Simulation summary

RbGeFBr2 in P21/m, In substituting for Ge, 1 in 6 by HSE06 => substitutional energy 0.29 eV
hexagonal Ge3 Hf3 Ti2 in #193, lead-for-germanium substitution (PbGe), 1 out of 12 by SevenNet-l3i5 (machine-learned potential) => substitutional energy 1.85 eV
tetragonal Al3 Fe1 Si2 in #108, manganese-for-iron substitution (MnFe), 1 out of 4 by LDA => substitutional energy 0.32 eV
monoclinic Ga1 In3 N6 Sc2 in #8, oxygen-for-nitrogen substitution (ON) (site 6 of 6), 1 out of 24 by LDA (remark: doubtful: it includes the strain energy of another functional's geometry) => substitutional energy -2.05 eV
Hf2Ir in Fd-3m, Ti substituting for Hf (6-fold site), 1 in 16 by r2SCAN => substitutional energy -0.07 eV
stannite Cu$_{2}$CdSiTe$_{4}$, iridium-for-cadmium substitution (IrCd), 1 out of 4 by PBEsol => substitutional energy 2.00 eV
monoclinic Al1 Ga3 N3 P1 in #6, oxygen-for-nitrogen substitution (ON) (site 1 of 3), 1 out of 12 by r2SCAN => substitutional energy -0.95 eV
D019 trititanium aluminide, zinc-for-titanium substitution (ZnTi), 1 out of 18 by r2SCAN+rVV10 => substitutional energy 0.30 eV